- dissociation of adsorbed SiH3CH3 into SiH2CH3* and H* on Si-terminated CoSi2(111) bearing 6.3 CH2CHCH2 per nm², in-plane cell area 1.12 nm²: harmonic transition-state theory on optB88-vdW//rev-vdW-DF2 (remark: the same calculation in rev-vdW-DF2 missed its lab check on clean surfaces' barriers; the surface itself rearranges; the layer rearranges into a higher form than its reference, and a lower one may exist; the search may have missed a lower arrangement of the layer; no saddle was found on the path) log10(k_rev/s⁻¹) at 300 °C, per site at unit coverages 0.7
- reaction Cu(P(CH3)3)(Cp)* + H* → Cu(P(CH3)3)* + CpH* on Al/Cu-terminated θ-CuAl2(101): harmonic transition-state theory on RPBE//rev-vdW-DF2 (remark: only an estimate, as no saddle converged) log10(k_rev/s⁻¹) at 300 °C, per site at unit coverages 5.5
- reaction Ru(CH3CH)Cp(CO)2* → RuCp(CO)2* + CH3CH* on Ru(10-15): harmonic transition-state theory on rev-vdW-DF2 (remark: this method missed its lab check on barriers; an adsorbate's ring lies on the surface, and has nearly left its metal) log10(k_rev/s⁻¹) at 300 °C, per site at unit coverages -0.5
- reaction Ir(Me-amd)(CO)* → Ir(Me-amd)* + CO* on Si-terminated IrSi(011) (axes b < a < c) precovered with 15.3 Si per nm², 1.57 nm² cell, Me-amd: N,N'-dimethylacetamidinate: harmonic transition-state theory on RPBE//rev-vdW-DF2 (remark: the surface itself rearranges; the layer rearranges into a higher form than its reference, and a lower one may exist; the layer is metastable) log10(k_rev/s⁻¹) at 300 °C, per site at unit coverages 8.1
- dissociation of adsorbed CH3CH2I to adsorbed CH2CH2I and H on Rh(111) with 1.9 preadsorbed acetylacetonate ligands per nm², 1.57 nm² cell, acac: acetylacetonate: harmonic transition-state theory on r2SCAN+rVV10//rev-vdW-DF2 (remark: the same calculation in rev-vdW-DF2 missed its lab check on clean surfaces' barriers; an adsorbed state may be short-lived; the slab's lower magnetic state isn't used) log10(k_rev/s⁻¹) at 300 °C, per site at unit coverages 6.4
- reaction Ir(EtCp)(cod)* + H* → Ir(cod)* + EtCpH* on Ir(211), EtCpH: 1-ethylcyclopentadiene, cod: 1,5-cyclooctadiene: harmonic transition-state theory on optB88-vdW//rev-vdW-DF2 (remark: the same calculation in rev-vdW-DF2 missed its lab check on barriers; the saddle is only one stage's, and another may be higher; the barrier may be far too high, as the path may not begin at the reactant's lowest pose; DFT didn't follow the whole path) log10(k_rev/s⁻¹) at 300 °C, per site at unit coverages -13.0
- reaction Al(CH3CH(CH2)CH3)2(Me-amd)* → Al(CH3CH(CH2)CH3)2* + Me-amd* on Al/Cu-terminated η2-CuAl(001) (axes b < c < a), Me-amd: N,N'-dimethylacetamidinate: harmonic transition-state theory on rev-vdW-DF2 (remark: this method missed its lab check on barriers; no saddle, as the path falls straight to the products) log10(k_rev/s⁻¹) at 300 °C, per site at unit coverages 8.5, log10 of the reaction probability per incident gas molecule at 300 °C 0.0
- SiH2I2* → SiH2I* + I* on Nb-precovered, Si-terminated NbSi2(10-12) (16.9 Nb/nm²), in-plane cell area 1.53 nm²: harmonic transition-state theory on RPBE//rev-vdW-DF2 (remark: the surface itself rearranges; the layer rearranges into a lower form than its reference; an adsorbed state may be short-lived; the layer has a lower arrangement that the search missed; the layer is metastable; no saddle, as the path falls straight to the products; may be too fast, as any rise to the separated fragments isn't counted; a reactant or product has no intact minimum; further bonds break past the saddle) log10(k_rev/s⁻¹) at 300 °C, per site at unit coverages -17.1
- reaction Si3H8* → SiH3SiH2* + SiH3* on Si-terminated TaSi2(10-12) whose surface already holds 3.9 N(CH3)2 per nm², in-plane cell area 1.53 nm²: harmonic transition-state theory on r2SCAN+rVV10//rev-vdW-DF2 (remark: the same calculation in rev-vdW-DF2 missed its lab check on clean surfaces' barriers; the surface itself rearranges; an adsorbed state may be short-lived; the layer rearranges into a higher form than its reference, and a lower one may exist; only an estimate, as no saddle converged) log10(k_rev/s⁻¹) at 300 °C, per site at unit coverages -5.6
- MoBr4* + Si* → MoBr3* + SiBr* at the Si-terminated (110) facet of Mo3Si with 17.7 Si per nm² already preadsorbed, in-plane cell area 1.35 nm²: harmonic transition-state theory on rev-vdW-DF2 (remark: this method missed its lab check on clean surfaces' barriers; the surface itself rearranges; an adsorbed state may be short-lived; the barrier may be too high, as the path starts above the reactants' lowest state; the search may have missed a lower arrangement of the layer; a lower path, on which other bonds change too, may exist; the barrier may be too low, as DFT didn't follow the whole path; DFT didn't follow the whole path) log10(k_rev/s⁻¹) at 300 °C, per site at unit coverages -8.2
- H2* dissociation to 2 H* on Mo(321) + 1.8 PhEt/nm², 1.67 nm² cell, PhEt: ethylbenzene: harmonic transition-state theory on optB88-vdW//rev-vdW-DF2 (remark: the same calculation in rev-vdW-DF2 missed its lab check on clean surfaces' barriers) log10(k_rev/s⁻¹) at 300 °C, per site at unit coverages 2.6, log10 of the probability of reaction per impinging gas molecule at 300 °C, provided the layer does not block it -0.1
- surface reaction SiH4* → SiH3* + H* on CoSi (100), Co/Si-terminated, carrying 1.9 EtCp per nm² beforehand, in-plane cell area 1.56 nm²: harmonic transition-state theory on rev-vdW-DF2 (remark: this method missed its lab check on clean surfaces' barriers; the saddle has no imaginary mode on a rigid slab; the saddle is mainly another motion than the bond's breaking) log10(k_rev/s⁻¹) at 300 °C, per site at unit coverages 9.0, log10 of the probability of reaction per impinging gas molecule at 300 °C, provided the layer does not block it 0.0
- Al(CH3)I* → Al(CH3)* + I* on Cu(111): harmonic transition-state theory on RPBE//rev-vdW-DF2 log10(k_rev/s⁻¹) at 300 °C, per site at unit coverages 10.9
- the reaction AlH(CH3)2* → AlH(CH3)* + CH3* on Al/Sc-terminated Al3Sc(111) precovered with 5.2 I per nm², 1.16 nm² cell: harmonic transition-state theory on RPBE//rev-vdW-DF2 (remark: only an estimate, as no saddle converged) log10(k_rev/s⁻¹) at 300 °C, per site at unit coverages 3.4, log10 of the probability of reaction per impinging gas molecule at 300 °C, provided the layer does not block it -14.5
- the reaction Al(C2H5)2(acac)* → Al(C2H5)(acac)* + C2H5* on Al/Ru-terminated RuAl(110), acac: acetylacetonate: harmonic transition-state theory on RPBE//rev-vdW-DF2 log10(k_rev/s⁻¹) at 300 °C, per site at unit coverages 9.9, log10 of the reaction probability per incident gas molecule at 300 °C -10.5
- Al(CH3)2* + PtF6* → Al(CH3)2F* + PtF5* on Pt(111): harmonic transition-state theory on optB88-vdW//rev-vdW-DF2 (remark: the same calculation in rev-vdW-DF2 missed its lab check on barriers; a bond is so stretched that an adsorbate may be little more than its pieces; only an estimate, as no saddle converged; a reactant or product has no intact minimum) log10(k_rev/s⁻¹) at 300 °C, per site at unit coverages -0.9
- bond cleavage in SiH3CH3* giving SiH2CH3* + H* on Si-terminated C54-TiSi2(111) after preadsorption of 17.6 Ti atoms nm⁻², in-plane cell area 1.36 nm²: harmonic transition-state theory on rev-vdW-DF2 (remark: this method missed its lab check on clean surfaces' barriers; the program warned about an electronic state; an adsorbed state may be short-lived) log10(k_rev/s⁻¹) at 300 °C, per site at unit coverages 6.2